Calculated properties

| Crystal | Space group | Functional | Result | experiment |
|---|---|---|---|---|
| BaSrMn2O6 | Fm-3m | r2SCAN+U | calculated lowest direct bandgap 0.72 eV | - |
| Cs2TeI6 (cesium tellurium iodide) | No. 225 | hybrid DFT (HSE06) | calculated lowest direct bandgap 2.13 eV | - |
| GaP (gallium phosphide) | - | HSE06+D3 | calculated lowest direct bandgap 3.03 eV; density 4.24 g/cm³; ΔE vs. competing phases -406 meV/atom | smallest direct gap = 2.88 eV (0 K, optical absorption), density = 4130 kg/m³ (cubic -43m) |
| majindeite (Mo3Mg2O8) | - | hybrid DFT (HSE06) | calculated lowest direct bandgap 2.98 eV; calculated energy gap including spin-orbit interaction 2.98 eV | - |